Within SCAN, Pb substituting for Mg in MgPt5P [P4/mmm] (1 in 4) is found to have a density of states within about 0.4 eV of the Fermi level of 0.307 states/eV per atom.

An As substitutional on Ge (As_Ge) in tetragonal BaRh2Ge2 [I4/mmm, No. 139] (10% As doping) was studied in r2SCAN+SOC, where its density of states within about 0.4 eV of the Fermi level equals 0.329 states/eV per atom.

Within HSE, η-Ti3N2 is found to have a density of states within about 0.2 eV of the Fermi level of 0.268 states/eV per atom.

Hf substituting for Ga in FeCo2Ga [Fm-3m] (1 in 8) was studied in GGA-PBEsol, where its lattice constant a equals 5.677 Å, its mean distance from the doped site to its 8 nearest neighbours equals 2.509 Å and its change in volume per atom equals 2.167 %.

Ni substituting for Cu (site 2 of 3) in η2-AlCu [C2/m] (1 in 15) was studied in LDA, where its density of states within about 0.4 eV of the Fermi level equals 0.207 states/eV per atom.

Within GGA-PBEsol, tetragonal ScPdAg [I4mm, No. 107] is found to have a density of states within about 0.4 eV of the Fermi level of 0.548 states/eV per atom.

Ga substituting for In in Ni3Au2In2 [R-3m] (12.5% Ga) was studied in HSE, where its density of states within about 0.4 eV of the Fermi level equals 0.398 states/eV per atom.

A neutral missing Co atom (v_Co) (6-fold site) in cubic Ti4Co7Ge6 [Im-3m, No. 229] (cell size N_atoms = 34) was studied in r²SCAN, where its density of states within about 0.4 eV of the Fermi level equals 0.756 states/eV per atom.

Ge substituting for Ni in CuAl2-type Ta2Ni [I4/mcm] (12.5% Ge) was studied in r2SCAN+SOC, where its density of states within about 0.4 eV of the Fermi level equals 0.793 states/eV per atom.

Within r²SCAN, the (110) surface of Au6Ag2Ge [Cmmm] (13.8 Å film) is found to have a mean distance to the nearest neighbour of 2.754 Å, a distance between the film's outermost nuclei of 11.87 Å and a shortest distance between two atoms of 2.658 Å.

Within r²SCAN, a tetragonal Rh5Ni4(001) slab [I4/mmm, No. 139] (7.3 Å thick layer) is found to have a density of states within about 0.2 eV of the Fermi level of 1.153 states/eV per atom, a spin polarisation near the Fermi level of -50.71 % and a largest spin moment on one atom of 1.085 μB.

NaLuSe2 [R-3m] was studied in HSE, where its lattice constant a equals 4.062 Å, its lattice constant c equals 20.86 Å, its density equals 5.948 g/cm³, its mean distance to the nearest neighbour equals 2.874 Å and its mean distance from Se to its 6 nearest neighbours equals 2.922 Å.

An Al substitutional on Ge (Al_Ge) (site 2 of 7) in monoclinic Ge7SSe3Te3 [Cm, No. 8] (substituted fraction x = 1/28) was studied in r²SCAN, where its substitution energy equals -0.21 eV.

1T-niobium(IV) sulfide [P-3m1, No. 164] was studied in r2SCAN+rVV10, where its density of states within about 0.4 eV of the Fermi level equals 0.517 states/eV per atom.

an orthorhombic Mn2Pt6Ni(001) slab [Fmmm, No. 69] (11.6 Å thick layer) was studied in HSE (remark: not the ground state), where its density of states within about 0.2 eV of the Fermi level equals 0.334 states/eV per atom, its spin polarisation near the Fermi level equals -5.20 % and its largest spin moment on one atom equals 4.396 μB.

Within rev-vdW-DF2, HfGeTe [P4/nmm] is found to have a density of states within about 0.2 eV of the Fermi level of 0.196 states/eV per atom.